| Crystal | Theory | Remark | Result |
|---|---|---|---|
| oxygen vacancy in amorphous In–Ga–Zn–O (In:Ga:Zn = 1:1:4) | HSE06 (relaxed in HSE06) | a learned potential made the glass; not checked against measurements; the RPA puts such levels lower in energy | standard deviation over samples of the +2/0 transition level, between each charge's most stable site 0.16 eV |
| H at an interstitial site in amorphous InGaZnO4 formed by cooling at 3 K/ps | r2SCAN | a learned potential made the glass; not checked against measurements; the RPA puts such levels lower in energy | standard deviation across samples of the (+1/-1) charge transition level, using the most stable site for each charge state (hydride only for charge -1) 0.10 eV |
| interstitial hydrogen in amorphous Ga2O3 | HSE06 (relaxed in HSE06) | a learned potential made the glass; not checked against measurements; the RPA puts such levels lower in energy | standard deviation across samples of the (+1/-1) charge transition level, using the most stable site for each charge state (hydride only for charge -1) 0.18 eV; standard deviation over samples of the +1/-1 transition level, between each charge's most stable site 0.15 eV |
| interstitial hydrogen in amorphous indium gallium zinc oxide (In:Ga:Zn = 1:1:2) | HSE06 (relaxed in HSE06) | a learned potential made the glass; not checked against measurements; the RPA puts such levels lower in energy; some of its traps are shallow in r2SCAN, and may ionise in a larger cell | standard deviation over samples of the +1/-1 transition level, between each charge's most stable site 0.20 eV |
| oxygen vacancy in amorphous In–Ga–Zn–O (In:Ga:Zn = 3:2:1) | HSE06 | a learned potential made the glass; not checked against measurements; the RPA puts such levels lower in energy | standard deviation over samples of the +2/0 transition level, between each charge's most stable site 0.19 eV |
| oxygen vacancy in amorphous Ga–Zn–O (Ga:Zn = 1:5) | HSE06 (relaxed in HSE06) | a learned potential made the glass; not checked against measurements; the RPA puts such levels lower in energy | standard deviation over samples of the +2/0 transition level, between each charge's most stable site 0.14 eV |